Crystal & Space group & Case & Theory & Remark & Result \\
\hline
Hf$_3$NbO$_8$ & Cmmm & - & HSE12s & doubtful: a missing or small moment may come from starting with too little spin, or none & calculated band gap 0.00 eV \\
HfV$_3$Ga$_2$C$_2$ & P3m1 & - & BLYP & - & density of states within about 0.2 eV of the Fermi level 0.539 states/eV per atom \\
C$_3$H$_3$BrN$_2$O$_3$ & P2$_1$/m & +1% biaxial strain in (001), no Poisson relaxation & HSE06+D3 & - & mean distance to the nearest neighbour 1.270 Å; shortest distance from N to its first shell of neighbours 1.221 Å; longest distance from N to its first shell of neighbours 1.378 Å \\
Ta$_2$FeSi$_2$ & P4/mbm & - & mBEEF & - & volume 13.8 Å³/atom \\
Mg2ZnAs2 & Ibam & +3% uniaxial strain along [001], other dimensions held & PET-OMAD-S (machine-learned potential) & - & energy relative to the unstrained cell 4.673 meV/atom; uniaxial stress, positive in tension 2.456 GPa \\
InAl$_3$BN$_5$ & Cm & - & MACE-MPA-0 (machine-learned potential) & - & volume 10.4 Å³/atom \\
Hf3FeRh2 & P4/mmm & +2.4% biaxial strain in the (001) plane, other dimensions held & MS-B86bl & doubtful & net magnetic moment 0.17 μB/atom \\
GeTe3 & P21/m & - & r2SCAN+rVV10 & - & mean distance from the Te site to its first shell of neighbours 2.972 Å \\
Hg$_2$SiSe$_4$ & I$\bar{4}$2m & - & r2SCAN+D4 & - & formation energy -0.36 eV/atom \\
CaBi$_2$NbO$_6$ & R3 & - & LDA & - & formation energy -2.34 eV/atom \\
TaZr$_4$W$_5$ & P4/mmm & keeping the TaNb$_4$W$_5$ lattice & PBEsol & - & density of states within about 0.2 eV of the Fermi level 1.255 states/eV per atom; shear modulus (Hill average) 60.87 GPa; Young's modulus (Hill average) 169.0 GPa; elastic constant C11 337.6 GPa; elastic constant C12 203.5 GPa; elastic constant C13 212.1 GPa \\
AuAl & Cmmm & - & PBEsol & - & density of states within about 0.2 eV of the Fermi level 0.206 states/eV per atom; mean Fermi velocity 12.99 10⁵ m/s \\